First-principles data

monoclinic Na₂Li₂NpO₅ (Cm) by PBEsol+U (remark: doubtful: it includes the strain energy of another functional's geometry) => mixing enthalpy with respect to I4/m Na₄NpO₅ and I4/m Li₄NpO₅ 26.23 meV/atom